First-principles data

At the r²SCAN+rVV10 level, the band of the rock of BH2 bonded to two Ge (one mode per cell) at the reacting site after the step BH3(g) → BH2* + H* (at the two atoms of one dimer (bare Ge and bare Ge)) on bare Si(001)-2×1 (slab model with a cell area of 2.4 nm²) (remark: the product may have lower forms) shows a harmonic wavenumber of 598 cm-1 and a harmonic wavenumber with D in place of H of 454 cm-1. At the rev-vdW-DF2 level, the band of the wag of SiH2 bonded to I and O (mixed with the bend of OH bonded to Si; one mode per cell) at the reacting site before the step O-SiH2I* + H2O → O-SiH2(OH)* + HI (earlier: SiH2I2 binds at O-H and loses I as HI) on SiO₂(101) (α-cristobalite, 4.9 single silanols/nm²) (slab model with a cell area of 1.6 nm²) (remark: such values missed their lab check in r2SCAN+rVV10) shows a harmonic wavenumber of 836 cm-1. At the r2SCAN level, a C substitutional on O in monoclinic hafnium(IV) oxide (space group No. 14) (charge +3, at a 3-fold site of O, C1 symmetry, local vibrational mode: the 2nd highest of 2, an asymmetric O-C-O stretch) (remark: its lab check passed, but had no case like this) shows a harmonic wavenumber of 927 cm-1, a harmonic wavenumber (¹³C in place of ¹²C at the defect's C) of 904 cm-1 and a harmonic wavenumber (¹⁸O in place of ¹⁶O at an O 1.41 Å from the defect's C) of 913 cm-1. At the PBEsol level, the band of the rock of NH2 bonded to Si (one mode per cell) at the reacting site after the step N-H* + SiMe2(NMe2)2 → N-SiMe(NMe2)2* + CH4 on β-Si3N4(0001) with 6.0 NH2 and 6.0 NH per nm² (1.5 nm² cell) (remark: such values missed their lab check in r2SCAN+rVV10; the product may have lower forms) shows a harmonic wavenumber of 905 cm-1.